Simulation summary

Within DFT-PBEsol, orthorhombic ZrMoN2 (zirconium molybdenum nitride) [Pnma] (remark: without LO-TO splitting) is found to have a highest zone-center phonon of 678 cm⁻¹.